Compound, Symmetry, Functional, Remark, Energy of formation [eV/atom], experiment
BeS, P42/mnm, r²SCAN, -, -1.2, "BeS (zincblende, F-43m): formation enthalpy -56 kcal/mol (298.15 K, solution calorimetry)"
ordered Mg0.5Cd0.5B2, Fmmm, PBEsol, -, 0.2, -
LaLu5IrSe2, Amm2, HSE06, doubtful: it includes the strain energy of another functional's geometry, -0.9, -
Sc2Zn2O5, P-3m1, r2SCAN+rVV10, -, -2.8, -
Cs2SiF6, Fm-3m, SevenNet-0 (machine-learned potential), -, -3.1, "formation enthalpy -2801 kJ/mol, or -3.226 eV/atom (298 K)"
ZrTi2Ta6, C2/m, PET-OMat-S (machine-learned potential), -, 0.1, -
Co2Si, Fm-3m, r2SCAN-L, -, -0.1, Co2Si (Pnma): formation enthalpy -115 kJ/mol (298 K)
Ru3Al2Si, Cmmm, r2SCAN+rVV10, doubtful: it includes the strain energy of another functional's geometry, -0.8, -
Ca3MgZn2N2Bi2, Pm, r²SCAN, -, -0.7, -
Cr5NiS8, P2/m, r²SCAN, -, -0.9, -
ordered Ga0.5Al0.5Bi, Pmm2, SOGGA11, doubtful: it includes the strain energy of another functional's geometry, 0.1, -
CsSnPBr6, P312, HSE06, -, -0.8, -